With LAK on r2SCAN geometries, we obtain for an O atom (bonded to 3 Ga and 1 Zn; 2.72 Å from the defect) at an O vacancy holding one H (charge -1; as H on metal; the missing O was bonded to 3 Ga; nearest metals Ga at 1.6 Å, Ga at 1.7 Å, Ga at 2.2 Å, Ga at 3.2 Å and Ga at 3.3 Å) in gallium zinc oxide (amorphous, 5 Ga per 1 Zn) (remark: such values missed their lab check; a learned potential made the glass; metals trap two of the electrons) a ¹⁷O NMR quadrupolar coupling parameter C_Q of 3.39 MHz.
With LAK on r2SCAN geometries, we obtain for an O atom (neighbours Ga at 1.84 Å (which has 4 O), In at 2.10 Å (6 O), In at 2.16 Å (5 O); 2.51 Å from the defect) at interstitial H (charge -1; as H on metal; nearest metals In at 1.8 Å, In at 1.9 Å, Ga at 2.6 Å, Ga at 3.0 Å and Ga at 3.1 Å) in indium gallium oxide (amorphous, 1 In per 2 Ga) (remark: such values missed their lab check; a learned potential made the glass; usually not the lowest form at this charge; includes a lasting rearrangement of the glass) a ¹⁷O NMR quadrupolar coupling parameter C_Q of 4.75 MHz and an EFG tensor asymmetry of 0.53.
With r2SCAN, we obtain for an O atom (bonded to 3 In and 1 Zn; 2.83 Å from the defect) at interstitial H (charge -1; as H on metal; nearest metals Zn at 1.6 Å, Zn at 2.4 Å, In at 2.7 Å, In at 3.3 Å and In at 3.4 Å) in indium zinc oxide (amorphous, 2 In per 1 Zn) (remark: such values missed their lab check; a learned potential made the glass; usually not the lowest form at this charge) a ¹⁷O NMR quadrupolar coupling parameter C_Q of 3.47 MHz and an EFG tensor asymmetry of 0.37.
With HSE06 on r2SCAN geometries, we obtain for an O atom (bonded to 1 Ga and 2 Zn; 3.13 Å from the defect) at interstitial H (charge -1; as H on metal; nearest metals Zn at 1.6 Å, Zn at 1.7 Å, Zn at 2.8 Å, Zn at 3.1 Å and Zn at 3.2 Å) in amorphous Ga-Zn oxide (Ga:Zn = 1:5) (remark: such values missed their lab check; a learned potential made the glass; usually not the lowest form at this charge; includes a lasting rearrangement of the glass; the sign means little, as η is near 1) a ¹⁷O NMR quadrupolar coupling parameter C_Q of 4.79 MHz.
With LAK on r2SCAN geometries, we obtain for an O atom (bonded to 3 In and 1 Zn; 2.87 Å from the defect) at an O vacancy with one H 4.1 Å away (charge -1; as H on metal; the missing O was bonded to 2 In and 2 Zn; the metals nearest to the vacant site are Zn at 1.6 Å, In at 1.8 Å, In at 2.5 Å, In at 3.1 Å and Zn at 3.3 Å) in indium zinc oxide (amorphous, 1 In per 1 Zn) (remark: such values missed their lab check; a learned potential made the glass; metals trap two of the electrons, and in HSE06 such forms are almost never as stable as charge +1) a ¹⁷O NMR quadrupolar coupling parameter C_Q of -1.59 MHz.
Calculations on an O atom (bonded to 2 In and 1 Ga; 3.09 Å from the defect) at interstitial H (charge -1; as a hydroxyl; nearest metals Zn at 2.4 Å, In at 2.5 Å, Zn at 2.7 Å, In at 2.9 Å and In at 3.0 Å) in amorphous mixed oxide of indium, gallium and zinc in the atomic proportions 2:1:2 with HSE06 on r2SCAN geometries (remark: such values missed their lab check; a learned potential made the glass; it may ionize in a larger cell; metals trap two of the electrons, and in HSE06 such forms are almost never as stable as charge +1) yield a ¹⁷O NMR quadrupolar coupling parameter C_Q of 6.52 MHz.
With LAK on r2SCAN geometries, we obtain for an O atom (bonded to 1 Ga and 3 Zn; 3.78 Å from the defect) at an O vacancy (charge 0; the missing O was bonded to 1 Ga and 3 Zn; nearest metals Ga at 1.4 Å, Zn at 2.0 Å, Zn at 2.4 Å, Zn at 2.5 Å and Ga at 3.4 Å) in amorphous Ga-Zn oxide (Ga:Zn = 1:2) (remark: such values missed their lab check; a learned potential made the glass; includes a lasting rearrangement of the glass) a ¹⁷O NMR quadrupolar coupling parameter C_Q of -1.77 MHz.
With LAK on r2SCAN geometries, we obtain for an O atom (bonded to 4 Zn; 2.50 Å from the defect) at an O vacancy with one H 4.0 Å away (charge -1; as H on metal; the missing O was bonded to 4 Zn; the metals nearest to the vacant site are In at 1.9 Å, Zn at 2.0 Å, Zn at 2.0 Å, Zn at 2.0 Å and In at 3.2 Å) in amorphous In-Zn oxide (In:Zn = 1:5) (remark: such values missed their lab check; a learned potential made the glass; it may ionize in a larger cell; metals trap two of the electrons, and in HSE06 such forms are almost never as stable as charge +1; the sign means little, as η is near 1) a ¹⁷O NMR quadrupolar coupling parameter C_Q of 2.72 MHz.